DFT results

Compound; Space group; Method; Mean atomic volume [Å^3/atom]
CIn2Ta2; R-3m; DFT-PBEsol; 17.2